1. Mo₂Ta₂S₃Te₅ in P3m1: r2SCAN magnetization M 0.1 Bohr magnetons per atom
2. cubic perovskite TlNiF3 in Pm-3m, +2% biaxial strain in the (110) plane: Hartree-Fock magnetization M 0.0 Bohr magnetons per atom; vs experiment: unstrained TlNiF3 (6H, P63/mmc): saturation moment per atom = 0.084 μB (77 K)
3. La₂Rh₄FeBi₃ in P4̄m2: rMGGAC (remark: not the ground state) magnetization M 0.3 Bohr magnetons per atom
4. Mn₁₂Si₅ in R32: PBEsol magnetization M 0.9 Bohr magnetons per atom
5. MoReS₄ in P6̄m2: rMS-RPBEl magnetization M 0.1 Bohr magnetons per atom
6. Mn₃Pt₂PdNi₂ in Pmmm: PBEsol magnetization M 1.6 Bohr magnetons per atom
7. manganese molybdate in P4/nbm: r2SCAN (remark: not the ground state) magnetization M 0.8 Bohr magnetons per atom
8. WV₃O₈ in P2/m: PBEsol magnetization M 0.3 Bohr magnetons per atom
9. RuIr₂Co in Pmmm, up-up-down spin configuration: LDA magnetization M 0.0 Bohr magnetons per atom
10. Fe₂InSi in P4/mmm, using the Fe₂AlSi cell parameters: LDA (VWN) magnetization M 0.1 Bohr magnetons per atom
11. In₃TiCu₂O₆ in C2/m: HSE06 (remark: doubtful) magnetization M 0.1 Bohr magnetons per atom
12. Ba₂PdNiSb₂ in P6̄m2, biaxial ε∥ = +1.2%, (0001) plane: v2-sregTM magnetization M 0.1 Bohr magnetons per atom
13. C₁₀H₂₄N₂NiO₆ in C2: SCAN magnetization M 0.0 Bohr magnetons per atom
14. Nb₃CrAl₂Ge₂ in P3m1: PBEsol (remark: not the ground state) magnetization M 0.2 Bohr magnetons per atom
15. YCr2AlO6 in R3, R3 order with 50% unlike pairs: r2SCAN+rVV10 (remark: not the ground state) magnetization M 0.6 Bohr magnetons per atom
16. Fe₄Pt in I4/m: WC magnetization M 2.2 Bohr magnetons per atom